compound  space group  case  theory  remark  E$_{f}$ [eV/atom]
WB$_{2}$  R$\bar{3}$m  -  DFT-PBEsol  -  -0.4
Mo$_{6}$Nb$_{4}$TiTa  Cmmm  1/1 SL  OFR2  doubtful: it includes the strain energy of another functional's geometry  -0.1
PtYSiGe  Amm2  1/1 SL  DFT-r2SCAN  -  -1.0
PbPt$_{4}$Y$_{2}$Ge  P$\bar{6}$m2  2/2 SL  DFT-PBEsol  -  -0.9
WTi  Pm$\bar{3}$m  -  RPA@r2SCAN  -  0.2
GaAlAgS$_{3}$Br  Cm  1/1 SL  MS2  doubtful: it includes the strain energy of another functional's geometry  -0.8
AuPtTaMg  P4mm  3/3 SL  DFT-PBEsol  -  -0.5
InHfSc$_{2}$  P4/mmm  -  PET-OMat-S (machine-learned potential)  -  -0.2